DFT results

compound; case; theory; remark; initial-state Zn 1s core-level shift (CLS) from the mean Zn binding energy in the defect-free film [eV]; initial-state contribution to the Zn 1s binding energy shift, referenced to the same atom with no defect present [eV]
amorphous InGaZnO4 (cooled at 270 K/ps); "Zn atom (bonded to 4 O; 3.11 Å from the defect) at an O vacancy (charge +2; the missing O was bonded to 1 In, 1 Ga and 1 Zn; nearest metals Zn at 2.0 Å, In at 2.3 Å, Ga at 2.5 Å, Zn at 3.1 Å and In at 3.3 Å)"; DFT (r2SCAN); "not checked against measurements; a learned potential made the glass; without the cell's charged background, about 0.2 eV higher per unit of positive charge; with the core hole its sign may differ"; -0.43; -0.02
amorphous In-Zn oxide (In:Zn = 1:3); "Zn atom (bonded to 4 O; 3.74 Å from the defect) at interstitial H (charge +1; as a hydroxyl; nearest metals Zn at 2.3 Å, Zn at 2.4 Å, Zn at 2.5 Å, Zn at 2.6 Å and Zn at 2.7 Å)"; DFT (r2SCAN); "not checked against measurements; a learned potential made the glass; without the cell's charged background, about 0.2 eV higher per unit of positive charge; with the core hole its sign may differ"; -0.04; 0.06